Computed values

Crystal, Space group, System, Functional, Remark, Result
a-InGaZnO4 obtained at a quenching rate of 270 K ps⁻¹, -, "O atom (neighbours Ga at 1.87 Å (which has 4 O), Zn at 1.95 Å (4 O), Zn at 1.95 Å (3 O), Zn at 2.22 Å (5 O); 3.2 Å from the defect) at an O vacancy (charge +1; the missing O was bonded to 1 In and 2 Zn; nearest metals Zn at 1.9 Å, Zn at 2.0 Å, In at 2.7 Å, Ga at 3.6 Å and Zn at 3.6 Å)", DFT (r2SCAN), a learned potential made the glass; this form is never the stable one in HSE06, integrated s spin density within the atom's PAW sphere 0.004 electrons; p-electron spin moment of the atom within its PAW sphere 0.023 electrons
clean Ge(001)-2×1, -, "reaction SiH2Cl2(g) → SiHCl2* + H* (dissociative adsorption) at the two atoms of one dimer (bare Ge and bare Ge), 2.56 nm² cell", transition-state theory on r²SCAN+rVV10, this method missed its lab check on barriers, "base-10 logarithm of the per-site rate (s⁻¹, per free site) of barrier crossing from the gas at 1 Torr and 300 °C 0.3; base-10 logarithm of the per-site rate (s⁻¹, per free site) of barrier crossing from the gas at 1 Torr and 400 °C 0.5; base-10 logarithm of the per-site rate (s⁻¹, per free site) of barrier crossing from the gas at 1 Torr and 500 °C 0.6; log10 of the surface reaction rate constant in s⁻¹, starting from the adsorbed state, at 300 °C 7.7; log10 of the surface reaction rate constant in s⁻¹, starting from the adsorbed state, at 400 °C 8.2; log10 of the surface reaction rate constant in s⁻¹, starting from the adsorbed state, at 500 °C 8.7"
amorphous HfO2 surface with an OH density of 6.7 nm⁻², -, "HfI4 adsorbed on a full inhibitor layer of butylphosphonic acid (bound by BuPO3H2 + OH* → PC4H10O3* + H2O; 3.3 per nm²), less one molecule per cell,, 1.19 nm² cell, gas at 10 Pa", transition-state theory on r²SCAN+rVV10, not checked against measurements; one patch of a glass that a learned potential made; with estimated vibrations, "log10 of the equilibrium fractional coverage by the intact molecule at 250 °C, ignoring reactions -0.1"
amorphous In-Ga-Zn-O (In:Ga:Zn = 10:1:1), -, "O atom (neighbours Zn at 1.92 Å (which has 4 O), In at 2.07 Å (6 O), In at 2.11 Å (6 O)), defect-free, quenched sample 3, 1 eV broadening, energy scale calibrated to ZnO's measured peak", LAK with a full core hole on r²SCAN geometries, not checked against measurements; a learned potential made the glass, peak absorption cross section at the oxygen K edge (1st peak out of 3) 0.77 Mb; absolute height of the 2nd of 3 peaks in the oxygen K-edge absorption spectrum 0.58 Mb; O K-edge absorption cross section at the 3rd of 3 peaks 0.86 Mb
diamond cubic Si, Fd-3m, "Pt on Si's site, net spin 1 μB at charge +1 and 0 μB at charge 0", hybrid DFT (HSE06), "the spin is unsure; other motions may carry the capture; the carrier changes its orbital on the way; such barriers missed their lab check, and real ones can be far lower", "Marcus-theory energy barrier to electron capture, initial charge +1 0.65 eV"
hydrogen-terminated Ge(001)-2×1 surface, -, "neutral Ga atom on Ge's site, 1.28 nm² cell", RPBE//r²SCAN+rVV10, r2SCAN+rVV10 missed its lab check, "ΔE(9→6), negative when favorable 0.01 eV; segregation energy from the ninth atomic layer to the top atomic layer, with that site's H gone to the gas as ½ H2 (negative if favourable) 0.30 eV"
Ti8C5, "R-3m, no. 166", r2SCAN structure, DFT (PBEsol), -, vF (Fermi-surface average) 2.64 ×10⁵ m/s
Al3V (vanadium trialuminide), "I4/mmm, no. 139", "hop of a host Al atom into an adjacent Al vacancy, 2.78 Å jump with fractional vector -0.5, 0, -0.25, from the 2b Al site to the 4d Al site, D022 structure", r²SCAN + a wind-force scattering model, "this method missed its lab check; the scattering model may not suit this case; may be far off, as the crystal has few carriers; the calculated sign isn't robust; its sign is often wrong in transition metals", "electromigration wind-force coefficient K, Z*_wind × ρ, with j parallel to the jump vector (negative = force in the direction of electron flow) -36 micro-ohm cm; wind-force parameter K = Z*w ρ for c-axis current (negative when the electron wind pushes the atom along the electron flow) -41 micro-ohm cm; electron wind force coefficient K, ρZ*_wind, for I ⊥ c axis (negative if the atom is driven along the electron flow) -29 micro-ohm cm"
Rh (elemental rhodium), "Fm-3m, no. 225", "I in an interstitial position (I_i), most stable site, I taken from HI with release of H2", PBEsol on rescaled r²SCAN geometries, "not checked against measurements; the small cell strains the interstitial, raising its energy", solution energy without ZPE correction 8.65 eV; zero-point-corrected dissolution energy (zero-point term from r²SCAN) 8.69 eV
TiAl (titanium monoaluminide), "P4/mmm, no. 123", "B in an interstitial position (B_i), most stable site, B next to 2 Al and 4 Ti, B taken from α-rhombohedral B", r²SCAN+rVV10 on rescaled r²SCAN geometries, "not checked against measurements; run without spin, though r2SCAN would give the crystal moments", solution energy without ZPE correction 0.09 eV
dissociation of gaseous Si(CF3)2 into Si(CF3) and CF3, -, -, PBE0-D3(BJ)//ωB97X-D3(BJ), not checked against measurements, D_0 2.77 eV
Ga2S3 monolayer in the α-In2Se3 structural family, -, "at +1% biaxial strain, relaxed from a polar start, fourfold metal below and sixfold above", DFT (PBEsol), not checked against measurements, "unit cell length a 3.623 Å; out-of-plane distance Δz between the two surface atomic planes 5.87 Å; height of the middle anion above the metals' mean 0.340 Å; out-of-plane dipole moment per unit area P_2D (positive upward) -12.86 pC/m; electrostatic potential jump across the slab, top minus bottom vacuum -1.453 V; mean in-plane 2D stress (positive if tensile) 1.42 N/m"
reaction 2 Ru(dmbd)(CO)3(g) + 3 SiH3N(CH3)2(g) → Ru2Si3(s) + 3 CH3NCH2(g) + 6 C2H2(g) + 6 CO(g) + 10 H2(g), -, "dmbd: 2,3-dimethylbutadiene", RPBE//rev-vdW-DF2, "this method missed its lab check, putting depositions too far uphill", "ΔE_elec of reaction 19.72 eV; ΔG_rxn (200 °C, each gas at 1 bar) 4.16 eV; ΔG_rxn (300 °C, each gas at 1 bar) 1.42 eV; ΔG_rxn (400 °C, each gas at 1 bar) -1.33 eV"
gaseous Ge(iPr)Cl2, -, name: dichloro(isopropyl)germanium, ωB97M-V//ωB97X-D3(BJ), not checked against measurements, adiabatic ionization energy (AIE) 7.44 eV
a free-standing (100) film of 8 cation layers cut from rock salt (Fm-3m) MgO, -, bare, one-shot HSE06 on r²SCAN+rVV10 orbitals and geometries, not checked against measurements; the k-mesh can miss a band edge, ionization energy averaged over both surfaces 6.26 eV; Eea averaged over the two sides 1.15 eV; computed band gap (counting any surface states) 5.10 eV
two-atom system of uncharged Ta and W in free space, -, "lowest electronic state found, relative to the separate atoms", scalar-relativistic Hartree-Fock, not checked against measurements, interaction energy ΔE_int at 0.45 Å 7152.7 eV; interaction energy ΔE_int at 0.5 Å 5022.6 eV; interaction energy ΔE_int at 0.6 Å 2543.8 eV; interaction energy ΔE_int at 0.7 Å 1363.7 eV; interaction energy ΔE_int at 0.8 Å 768.5 eV; interaction energy ΔE_int at 0.9 Å 445.4 eV
bixbyite indium(III) oxide, Ia-3, "erbium replacing indium, In(C2) site, charge q = 0, n_def = 1e20 cm⁻³", PBEsol (partly with r²SCAN force constants) + T-matrix and Boltzmann transport, the same calculation in r2SCAN missed its lab check, lattice contribution to the thermal conductivity at 200 K 20.5 W/(m·K); lattice contribution to the thermal conductivity at 400 K 8.92 W/(m·K); lattice contribution to the thermal conductivity at 600 K 5.95 W/(m·K)
gaseous MoCl5(SMe2), -, name: pentachloro(dimethyl sulfide)molybdenum, ωB97X-D3(BJ), -, shortest Mo–Cl bond length (central atom to ligand) 2.237 Å; longest Mo(center)–Cl(ligand) distance 2.306 Å; r(Mo-S) 2.603 Å; smallest ∠(Cl–Mo–Cl) 89 deg; widest Cl–Mo–Cl angle 176 deg; smallest Cl–Mo–S valence angle 80 deg
Co/Si-terminated CoSi(100) with adsorbed SiH3F, -, -, r²SCAN+rVV10//rev-vdW-DF2, "the same calculation in rev-vdW-DF2 missed its lab check; some starts fell apart, so it may be short-lived; the slab's lower magnetic state isn't used", "adsorption energy E_ads (negative = bound) -1.37 eV; E_form (ref. HF(g), SiH4(g), H2(g)) -2.53 eV"
"NH2/NH-terminated β-Si3N4(0001) (6.0 NH2 nm⁻², 6.0 NH nm⁻²)", -, "reaction N-H* + Hf(MeCp)2Me(OMe) → N-Hf(MeCp)2(OMe)* + CH4 (first ligand exchange), 1.50 nm² cell", rev-vdW-DF2//r²SCAN+rVV10, not checked against measurements, "adsorption energy of the reactant before it reacts (negative values mean binding) -0.65 eV; reaction energy after desorption of the gaseous product, relative to the separated reactants -1.03 eV; energy of reaction from isolated reactants to isolated products, at the best site identified -1.20 eV; reaction energy ΔE, separated reactants → adsorbed products (before desorption) -1.18 eV; desorption energy E_des (gaseous product) 0.15 eV"
a shorted capacitor of polar (Pca21) Hf0.5Zr0.5O2 (001) between W(110) electrodes, -, "8 cation planes thick, ordered alloy, bcc W strained to fit the film, abrupt single-domain model, polarization counted from cubic fluorite, with 1/2 N added for each outermost cation at its top interface, polarized toward the top interface, at the interface that the polarization points toward", r²SCAN+rVV10, not checked against measurements, "interfacial Hf–W contact density (Hf in the film, W in the electrode) 15.1 per nm²; minimum distance between Hf in the film and W in the electrode 2.87 Å; average length of interfacial contacts between Hf atoms of the film and W atoms of the electrode 3.39 Å; interfacial Zr–W contact density (Zr in the film, W in the electrode) 16.4 per nm²; minimum distance between Zr in the film and W in the electrode 2.89 Å; average length of interfacial contacts between Zr atoms of the film and W atoms of the electrode 3.36 Å"
"Hf0.5Zr0.5O2:Yb (Pca2₁, 6.25% cation-site substitution, 1.56% of O sites vacant for charge balance)", -, "stress-free, one quasi-random Hf15Zr15Yb2O63 cell, uniform polarization reversal with oxygen crossing the cation planes, through Pbcm", r²SCAN+rVV10, not checked against measurements, polarization switching barrier 149.6 meV per formula unit; E_reversed − E_initial (dopants fixed in place) 3.2 meV per formula unit; switched charge density along c divided by two (Ps) 66.4 μC cm⁻²
H3PO4-aided aqueous reaction of water with the SiO2 model cluster Si(OH)3-OSiF3 that breaks the Si–O bond, -, "3 further explicit waters, etchant at 1 mol/L, associative path", LC-ωPBE-D3(BJ)/SMD//B3LYP-D4, this method missed its lab check, Δ‡G at 25 °C (greatest increase from the reactants or any preceding local minimum) 80.5 kJ mol⁻¹; log10 of the Eyring rate constant per bond (s⁻¹) at 25 °C and 1 M etchant -1.3
AlH2(N(CH3)3)(ads) → AlH(N(CH3)3)(ads) + H(ads) on RhAl(110) (Al/Rh-terminated), -, -, harmonic transition-state theory on rev-vdW-DF2, this method missed its lab check on barriers, "log10 kf(200 °C) in s⁻¹ 12.7; log10 kf(300 °C) in s⁻¹ 12.8; log10 kf(400 °C) in s⁻¹ 12.9; 300 °C reverse rate constant per site at unit coverages, log10(k/s⁻¹) 11.4"
MoOI3* → MoOI2* + I* on Mo(321), -, -, harmonic transition-state theory on optB88-vdW//rev-vdW-DF2, "the same calculation in rev-vdW-DF2 missed its lab check on barriers; a pose with a barely broken bond is lower; the barrier may be too low, as DFT didn't follow the whole path", log10 kf(200 °C) in s⁻¹ 11.9; log10 kf(300 °C) in s⁻¹ 12.0; log10 kf(400 °C) in s⁻¹ 12.0
MgO in the rock-salt structure, -, "(111) film clamped to the lattice of NbN, space group R-3m", DFT (PBEsol), not checked against measurements, "lowest optical phonon frequency at q = 0 (16-atom cell, no non-analytic correction) 228 cm-1; highest Γ-point optical phonon frequency (16-atom cell, without LO-TO splitting) 520 cm-1"
RuCp2 adsorbed on amorphous Al2O3 with 7.2 F per nm², -, "coverage 0.90 per nm², intact", rev-vdW-DF2//r²SCAN+rVV10, "not checked against measurements; one small patch, and a learned potential made the glass; the surface is metastable, as it has a lower form", adsorption energy (negative if bound) -0.88 eV
methylated amorphous SiO2 with 2.8 × 10¹⁴ Si-CH3/cm² and 1.4 × 10¹⁴ OH/cm² (SiOCH model), -, "reaction O-H* + AlHMe2 → O-AlMe2* + H2 (AlHMe2 = hydridodimethylaluminium), 1.45 nm² cell", rev-vdW-DF2//r²SCAN+rVV10, not checked against measurements; one patch of a glass that a learned potential made; the slab may have a lower form, "reaction energy before product desorption, relative to the separated reactants -1.89 eV; overall energy change of reaction from isolated reactants to isolated products -1.84 eV; desorption energy E_des of the gas-phase product 0.06 eV"
"aqueous conversion of [WO3(C2H4NO2)(OH)]²⁻ (distorted octahedral, singlet, ligand bound by 1 amine N and 1 carboxyl O) to [WO2(C2H4NO2)(OH)3]²⁻ (octahedral, singlet, ligand bound by 1 amine N)", -, "balanced by liquid water; ligand, in any protonation state: glycinate", ωB97M-V/SMD//B3LYP-D4 with no outer waters, not checked against measurements, ΔG⦵ at 25 °C 22.2 kJ mol⁻¹
NiAl, Pm-3m, "F trapped at a vacancy of Ni, F next to 2 Al", DFT (r2SCAN), -, "F LVM energy (lowest of 3 modes, fixed host) 19 meV; second-lowest of the three local vibrational mode energies of F (host atoms fixed) 30 meV; highest vibrational mode energy ħω of F (host atoms fixed) 32 meV"
amorphous In-Ga-Zn-O (In:Ga:Zn = 3:1:1), -, "In atom (bonded to 4 O and 1 H; to 5 O without the defect; 1.99 Å from the defect) at interstitial H (charge -1; as H on metal; nearest metals In at 1.9 Å, In at 2.0 Å, In at 2.7 Å, Zn at 2.9 Å and In at 3.2 Å)", DFT (r2SCAN), "such values missed their lab check, which had only other elements; a learned potential made the glass; usually not the lowest form at this charge; includes a lasting rearrangement of the glass; the sign means little, as η is near 1", ¹¹⁵In C_Q -217 MHz; EFG tensor asymmetry 0.95
N on O's site in amorphous In-Ga oxide (In:Ga = 1:5), -, "charge +1, as N bonded to an O, with O bonded to Ga at 2.00 Å, In at 2.31 Å, and N bonded to Ga at 1.98 Å, Ga at 1.99 Å, Ga at 2.06 Å", DFT (r2SCAN), a learned potential made the glass, r(O–N) 1.526 Å; wavenumber of the highest harmonic normal mode of the defect in a frozen host 779 cm-1; atoms-in-molecules (AIM) charge on that oxygen atom -0.90 e; atoms-in-molecules (AIM) charge on that nitrogen atom -0.91 e